r2SCAN on HSE06 geometries predicts that a pair made of an yttrium dopant on an aluminum site and a carbon dopant on an oxygen site in alpha-alumina (charge 0, spin 1, about C1 symmetry, nucleus: O with 4 Al at 1.85 to 1.97 Å, 2.65 Å from the atom with the most spin) (remark: in a test radical the isotropic part was over 25% off the all-electron value) has an isotropic ¹⁷O hyperfine constant A_iso of -16.6 MHz and an anisotropic ¹⁷O hyperfine coupling constant b (A∥ = a + 2b) of -3.99 MHz.
HSE predicts that a pair made of a nitrogen dopant on an oxygen site and a lanthanum dopant on a zirconium site in monoclinic zirconia (charge +1, spin 1/2, on the O site with 3 Zr at a mean 2.09 Å, about C1 symmetry, nucleus: O with 3 Zr at 2.08 to 2.12 Å, 2.7 Å from the atom with the most spin) has an isotropic ¹⁷O hyperfine constant A_iso of -10.1 MHz, an anisotropic ¹⁷O hyperfine coupling constant b (A∥ = a + 2b) of -4.75 MHz, an electric quadrupole interaction constant eQV_zz/h of O-17 of -1.13 MHz, an asymmetry parameter η of 0.88, a spin density integrated over the atom's Voronoi cell of 0.027 electrons and an atomic s spin population ρs (PAW sphere) of 0.001 electrons.
r2SCAN on HSE06 geometries predicts that an iridium dopant on a titanium site in rutile (titanium dioxide) (charge 0, spin 1/2, about C2h symmetry, nucleus: O with 3 Ti at 1.94 to 1.98 Å, 4.57 Å from the atom with the most spin, mean of 4 alike) (remark: in a test radical the isotropic part was over 25% off the all-electron value) has an isotropic ¹⁷O hyperfine constant A_iso of -0.42 MHz and an anisotropic ¹⁷O hyperfine coupling constant b (A∥ = a + 2b) of -0.60 MHz.
HSE predicts that a rhodium dopant on a zinc site in wurtzite zinc oxide [P6₃mc] (charge +1, spin 1, about C3v symmetry, nucleus: O with 3 Zn at 1.98 Å and 1 Rh at 2.08 Å, 2.08 Å from the atom with the most spin) has an isotropic ¹⁷O hyperfine constant A_iso of 0.94 MHz, an anisotropic ¹⁷O hyperfine coupling constant b (A∥ = a + 2b) of 1.12 MHz, an electric quadrupole interaction constant eQV_zz/h of O-17 of -2.69 MHz, an asymmetry parameter η of 0.00, a spin density integrated over the atom's Voronoi cell of -0.024 electrons and an integrated p spin density inside the atomic PAW sphere of -0.020 electrons.
DD-PBE0 on HSE06 geometries gives Tc on In's site in bixbyite In2O3 [Ia-3] (charge +2, spin 1, on the In site with 6 O at a mean 2.19 Å, about C2 symmetry, nucleus: O with 1 Tc at 1.90 Å and 3 In at 2.33 to 2.37 Å, 1.9 Å from the atom with the most spin, mean of 2 alike) an isotropic ¹⁷O hyperfine constant A_iso of -1.70 MHz, an anisotropic ¹⁷O hyperfine coupling constant b (A∥ = a + 2b) of -5.94 MHz, an electric quadrupole interaction constant eQV_zz/h of O-17 of -5.01 MHz and a spin density integrated over the atom's Voronoi cell of 0.062 electrons.
HSE gives Ta on Hf's site next to Y on Hf's site in monoclinic HfO2 [P21/c] (charge +1, spin 1/2, about C1 symmetry, nucleus: O with 3 Hf at 2.03 to 2.15 Å, 2.76 Å from the atom with the most spin) an isotropic ¹⁷O hyperfine constant A_iso of -9.46 MHz, an anisotropic ¹⁷O hyperfine coupling constant b (A∥ = a + 2b) of -9.69 MHz, an electric quadrupole interaction constant eQV_zz/h of O-17 of -1.29 MHz, an asymmetry parameter η of 0.87, a spin density integrated over the atom's Voronoi cell of 0.055 electrons and an atomic s spin population ρs (PAW sphere) of 0.002 electrons.
DD-PBE0 on HSE06 geometries predicts that Zn on Ga's site next to Zr on Ga's site in β-Ga2O3 [C2/m] (charge +1, spin 1/2, on the Ga site with 4 O at a mean 1.84 Å and the Ga site with 6 O at a mean 2.00 Å, about C1 symmetry, nucleus: O with 3 Ga at 1.87 to 2.03 Å, 2.38 Å from the atom with the most spin) has an isotropic ¹⁷O hyperfine constant A_iso of -56.1 MHz, an anisotropic ¹⁷O hyperfine coupling constant b (A∥ = a + 2b) of -41.7 MHz, an electric quadrupole interaction constant eQV_zz/h of O-17 of 1.02 MHz and a spin density integrated over the atom's Voronoi cell of 0.246 electrons.
r2SCAN on HSE06 geometries predicts that a scandium dopant on a magnesium site in magnesium oxide [Fm3̄m] (charge 0, spin 1/2, about D4h symmetry, nucleus: O with 5 Mg at 2.02 to 2.11 Å and 1 Sc at 2.21 Å, 2.21 Å from the atom with the most spin, mean of 4 alike) (remark: a mean over unlike nuclei or directions; another electronic state than HSE06's; not a gapped ground state in this method; in a test radical the isotropic part was over 25% off the all-electron value) has an isotropic ¹⁷O hyperfine constant A_iso of -8.25 MHz and an anisotropic ¹⁷O hyperfine coupling constant b (A∥ = a + 2b) of 0.84 MHz.
r2SCAN on HSE06 geometries gives a pair made of a gallium vacancy and a tungsten dopant on an indium site in IGZO [P2/m] (Ga and Zn ordered in rows, charge -1, spin 1/2, on the In site with 6 O at a mean 2.19 Å, about C1 symmetry, nucleus: O with 1 W at 1.98 Å, 1 Zn at 2.08 Å and 2 In at 2.22 to 2.23 Å, 1.98 Å from the atom with the most spin) (remark: sensitive to the k-mesh; in a test radical the isotropic part was over 25% off the all-electron value) an isotropic ¹⁷O hyperfine constant A_iso of -7.82 MHz and an anisotropic ¹⁷O hyperfine coupling constant b (A∥ = a + 2b) of -6.18 MHz.
HSE gives a pair made of lithium in an interstitial position and a tin dopant on a silicon site in α-quartz silica (charge 0, spin 1/2, about C1 symmetry, nucleus: O with 1 Si at 1.59 Å and 1 Sn at 1.97 Å, 1.97 Å from the atom with the most spin) an isotropic ¹⁷O hyperfine constant A_iso of -115 MHz, an anisotropic ¹⁷O hyperfine coupling constant b (A∥ = a + 2b) of -22.4 MHz, an electric quadrupole interaction constant eQV_zz/h of O-17 of -4.43 MHz, an asymmetry parameter η of 0.70, a spin density integrated over the atom's Voronoi cell of 0.138 electrons and an atomic s spin population ρs (PAW sphere) of 0.013 electrons.
DD-PBE0 on HSE06 geometries gives a pair made of a lanthanum dopant on a zirconium site and a lanthanum dopant on a zirconium site in zircon-type ZrSiO₄ (charge +2, spin 2, about C2 symmetry, nucleus: O with 1 Si at 1.60 Å, 1 Zr at 2.15 Å and 1 La at 2.46 Å, 2.4 Å from the atom with the most spin, mean of 2 alike) (remark: the defect's images may have set the spin's place) an isotropic ¹⁷O hyperfine constant A_iso of -1.69 MHz, an anisotropic ¹⁷O hyperfine coupling constant b (A∥ = a + 2b) of -4.64 MHz, an electric quadrupole interaction constant eQV_zz/h of O-17 of 3.64 MHz and a spin density integrated over the atom's Voronoi cell of 0.102 electrons.
r2SCAN on HSE06 geometries gives a pair made of a nitrogen dopant on an oxygen site and a nitrogen dopant on an oxygen site in hexagonal lanthanum oxide (charge +3, spin 1/2, on the O site with 4 La at a mean 2.39 Å and the O site with 4 La at a mean 2.39 Å, about Ci symmetry, nucleus: O with 6 La at 2.35 to 2.87 Å, 4.58 Å from the atom with the most spin, mean of 2 alike) (remark: in a test radical the isotropic part was over 25% off the all-electron value) an isotropic ¹⁷O hyperfine constant A_iso of -1.00 MHz and an anisotropic ¹⁷O hyperfine coupling constant b (A∥ = a + 2b) of -0.83 MHz.